Calculated properties

PtAlCrSe4 (space group P-3m1, #164) | r²SCAN+rVV10 | heat of formation -0.72 eV atom⁻¹
LiFeAsO4 (space group Fdd2, #43) | r²SCAN+U | heat of formation -1.72 eV atom⁻¹
CuAu-ordered In0.5Ga0.5Sb | r²SCAN+rVV10 | heat of formation -0.18 eV atom⁻¹
Tl2Ni2O7 (space group Fd-3m) | r2SCAN meta-GGA | heat of formation -0.86 eV atom⁻¹
MoGe (space group Pnma, #62), non-spin-polarized | r²SCAN+rVV10 | heat of formation -0.04 eV atom⁻¹
MnFeGa2 (space group Pmmn, #59) | r2SCAN meta-GGA | heat of formation -0.13 eV atom⁻¹
Co3Rh5 (space group P63/mmc, #194) | r2SCAN meta-GGA | heat of formation 0.02 eV atom⁻¹
MgV2Se4 (space group P21/m) | r²SCAN+rVV10 | heat of formation -1.06 eV atom⁻¹
NiPt2Zn (space group P4/mmm) | r2SCAN meta-GGA | heat of formation -0.36 eV atom⁻¹
Gd3O4 (space group Pmn21, #31) | r2SCAN meta-GGA | heat of formation -3.46 eV atom⁻¹
ZnSnP2 (space group P-4m2, #115) | r2SCAN meta-GGA | heat of formation -0.27 eV atom⁻¹ [observed: ZnSnP2 (I-42d): formation enthalpy -0.224 eV/atom]
Fe2Ru3RhSn2 (space group Amm2) | r2SCAN meta-GGA | heat of formation 0.04 eV atom⁻¹
CsRb7Au8 (space group R-3m) | r2SCAN meta-GGA | heat of formation -0.27 eV atom⁻¹
FeCo2Pd (space group P4/mmm, #123) | r2SCAN meta-GGA | heat of formation -0.07 eV atom⁻¹
Fe4C (space group P6122) | r2SCAN meta-GGA | heat of formation 0.15 eV atom⁻¹
BaWCu2 (space group R-3m, #166) | r2SCAN meta-GGA | heat of formation 0.57 eV atom⁻¹